Simulation summary

At the r2SCAN meta-GGA level, N$_6$TaTi$_4$ in C2/m, no. 12 shows a net magnetization of 0.0 μ_B/atom.
At the r2SCAN meta-GGA level, O$_4$Tl$_3$V in P6$_3$, no. 173 shows a formation energy of -1.7 eV per atom.
According to r2SCAN (on a learned potential's structures, which DFT didn't relax again where its forces were small, with any size correction from that potential's own relaxations), O$_4$PrV in I4$_1$/amd, no. 141 (ion: H, by: interstitial, directions: 3) has an E$_m$ (H_i, 3D) of 0.52 eV.
As measured, TaS2 (P-3m1) has a density of 7.1 g/cm³ (1s, pycnometry). As measured, TaS2 (phase not stated) has a cohesive energy of 5.87 eV per atom. At the r2SCAN+rVV10 level, 1T-TaS2 in P-3m1 shows a density ρ of 6.97 g/cc, a signed distance to the hull of all other phases (positive above) of 23 meV atom⁻¹, a cohesive energy of 6.02 eV per atom and a N(E$_F$) of 0.49 per eV per atom.
According to RPBE, C$_4$UZr$_3$ in P2/c, no. 13 has a N adsorption energy (RPBE) of -0.79 eV.
According to r2SCAN meta-GGA, LaNRu$_2$Sb (112) in Cmcm, no. 63 has a surface energy σ of 1.1 J m-2.
According to r2SCAN meta-GGA, Hf2TiNb4C5 in C2/m has a formation energy of -0.8 eV per atom.
At the r2SCAN meta-GGA level, the (010) surface of HfZrTiSi4SbSe in Cmcm (remark: on the Sb side of (010), next to Hf) shows a H$_2$ dissociation barrier starting from the gas-phase molecule at the r2SCAN level of 1.23 eV, a r2SCAN energy of H$_2$ fragments coadsorbed on neighboring sites of 0.86 eV and a transition-state (TS) energy for H$_2$ splitting at the r2SCAN level of 1.23 eV.
At the r2SCAN meta-GGA level, Fe$_2$Nb (100) in Fd$\bar{3}$m, no. 227 shows a surface energy σ of 2.8 J m-2.
According to r2SCAN meta-GGA, Mo4SiB4 in C2 (no spin) has a formation energy of -0.4 eV per atom.
At the r2SCAN+rVV10 level, B$_{16}$Bi$_7$Hf$_{12}$K in Pm, no. 6 shows a formation energy of -0.8 eV per atom.
According to r2SCAN+rVV10, Lu5Tl4B8 in R-3m has a formation energy of -0.6 eV per atom.
According to r2SCAN meta-GGA, NiPd$_2$ in P$\bar{3}$m1, no. 164 has a formation energy of 0.0 eV per atom.
According to BEEF-vdW against the same mixture, Hf$_2$NSn MAX phase (compare: mixture) has a formation energy from competing phases (BEEF-vdW) of 41 meV atom⁻¹.
According to r2SCAN meta-GGA, Ni$_{26}$Pd$_6$Pt$_{43}$Rh$_2$Zn in P3, no. 143 has a formation energy of -0.1 eV per atom.
At the r2SCAN meta-GGA level, Ba$_6$MgNi$_2$O$_{18}$W$_3$ in I4/mmm, no. 139 shows a density ρ of 7.57 g/cc, a signed distance to the hull of all other phases (positive above) of 0 meV atom⁻¹ and a cohesive energy of 6.03 eV per atom.
In experiments on Mg (phase not stated), the bulk modulus is 36.7 GPa (80 K). According to DFT (PBEsol), Mg in Fd-3m has a compression modulus of 35 GPa.
At the r2SCAN meta-GGA level, BiZr2O2 in I4/mmm shows an elongation of the equilibrium crystal shape of 1, a Wulff shape flatness of 1.33, a proportion of the equilibrium particle surface occupied by the dominant facet type of 42 %, a mean surface energy of the equilibrium morphology of 1.00 J m-2, a formation energy at a particle size of 5 nm of -2.239 eV per atom and a sphericity of the Wulff shape of 0.94.
At the r2SCAN meta-GGA level, Pt$_3$W in C2/m, no. 12 shows a density ρ of 20.98 g/cc, a signed distance to the hull of all other phases (positive above) of 28 meV atom⁻¹, a cohesive energy of 6.53 eV per atom and a N(E$_F$) of 0.65 per eV per atom.
At the r2SCAN meta-GGA level, the (130) surface of Li5Ag4CuSc6In4O20 in C2/m shows a surface energy σ of 1.2 J m-2.
According to r2SCAN+rVV10, Al$_2$Sb$_4$SnZn in I$\bar{4}$, no. 82 has a net magnetization of 0.0 μ_B/atom.
At the HSE06 hybrid DFT level, Al$_2$Mg$_2$S$_2$SeTe$_2$ in P$\bar{3}$m1, no. 164 shows a calculated smallest direct gap of 3.25 eV.
According to r2SCAN meta-GGA, the (001) surface of Tl2Ge2O7 in C2/m has an ionization potential of 7.2 eV.
At the r2SCAN meta-GGA level, GdTe in Fm$\bar{3}$m, no. 225 shows a density ρ of 7.84 g/cc, a cohesive energy of 4.71 eV per atom and a N(E$_F$) of 0.649 per eV per atom.
At the r2SCAN meta-GGA level, Ge$_5$IrPd$_{14}$Te$_6$ in Cm, no. 8 shows a net magnetization of 0.0 μ_B/atom.
According to r2SCAN meta-GGA, C$_{16}$Hf$_8$S$_{12}$Ti$_{16}$Tl in P$\bar{6}$m2, no. 187 has a net magnetization of 0.0 μ_B/atom.
According to r2SCAN meta-GGA, ThHf2O6 in P21/c has a static dielectric constant κ of 38.
At the r2SCAN meta-GGA level, Si$_2$WZr$_2$ in P4/mbm, no. 127 shows a mean energy for a set of vacant lattice sites of 2.87 eV.
At the r2SCAN+rVV10 level, CNb$_2$SeTe in P321, no. 150 shows an energy barrier for interlayer sliding of 0.12 meV Å⁻² and an energy barrier for interlayer sliding at the more resistant gap if two exist of 0.21 meV Å⁻².
According to r2SCAN meta-GGA, FeGa in P4/mmm, no. 123 has a rigidity modulus of 75 GPa and a Young's modulus of elasticity of 191 GPa.
At the r2SCAN+rVV10 level, Ga$_3$I$_2$PbTe$_3$ in P3m1, no. 156 shows a compression modulus of 22 GPa.
According to r2SCAN+rVV10, Cu$_9$GaMg$_2$Sn$_4$Te$_{16}$ in P$\bar{4}$2m, no. 111 has a formation energy of -0.3 eV per atom.